ordered WSe$_{0.5}$Te$_{1.5}$ (P3m1) by PBE (remark: doubtful: it includes the strain energy of another functional's geometry) -> formation enthalpy -0.10 eV atom⁻¹
HfZr$_2$CN$_2$ (C2), ordered, space group C2, 50% unlike pairs by PBE -> formation enthalpy -1.54 eV atom⁻¹
Y2AlVO7 (Cm) by SCAN (remark: doubtful: it includes the strain energy of another functional's geometry) -> formation enthalpy -3.44 eV atom⁻¹
Mg4S3Te (P3m1) by AM05 (remark: doubtful: it includes the strain energy of another functional's geometry) -> formation enthalpy -1.17 eV atom⁻¹